First-principles data

The (010) surface of Pb4Ti2Ta2O13 (C2221) was studied in DFT-r2SCAN, where its surface formation energy equals 0.91 J/m².

Within DFT-PBEsol, Ag8Ru8O27 (C222) (compare: elements) is found to have a GGA-PBEsol atomic volume of 11.69 A^3/atom, a formation energy calculated with the PBEsol functional of -0.658 eV per atom and a maximum local magnetic moment (PBEsol) of 0.00 μ_B.